Calculated properties

[r2SCAN+rVV10] C15H11NO4 (P-1): distance between the nearest hydrogen and nitrogen atoms = 1.05 angstrom, distance between the nearest hydrogen and oxygen atoms = 1.07 angstrom, distance between the nearest carbon and hydrogen atoms = 1.08 angstrom, distance between the nearest carbon and oxygen atoms = 1.22 angstrom, distance between the nearest carbon and nitrogen atoms = 1.31 angstrom, NN C–C separation = 1.37 angstrom
[r²SCAN] Y2Al2Ge (Cmcm): product of resistivity and electron mean free path along the least favourable axis = 45.1 ×10⁻¹⁶ Ω m²